First-principles data

Compound & Symmetry & Method & Remark & Formation energy per atom [eV/atom] \\
\hline
trigonal Fe$_3$PtNi$_2$ & #156 & LDA & - & 0.13 \\
orthorhombic ScHfYTi$_5$ & #38 & r²SCAN & - & 0.12 \\
monoclinic SnGe$_3$O$_8$ & #12 & LDA & - & -1.93 \\
orthorhombic Sn$_4$C$_3$O & #65 & optPBE-vdW & doubtful: it includes the strain energy of another functional's geometry & 0.64 \\